Simulation summary

an adlayer of CHC on Al-terminated Ni2Al3(10-11), 1.21 nm² cell / RPBE//rev-vdW-DF2 (remark: not checked against measurements) / mean formation energy per adsorbate (0.8 per nm², against CH4(g) and H2(g)): 3.24 eV / mean formation energy per adsorbate (1.7 per nm², against CH4(g) and H2(g)): 3.27 eV / mean formation energy per adsorbate (3.3 per nm², against CH4(g) and H2(g)): 3.46 eV / mean formation energy per adsorbate (4.1 per nm², against CH4(g) and H2(g)): 3.50 eV / mean formation energy per adsorbate (5.8 per nm², against CH4(g) and H2(g)): 3.79 eV / mean formation energy per adsorbate (6.6 per nm², against CH4(g) and H2(g)): 3.88 eV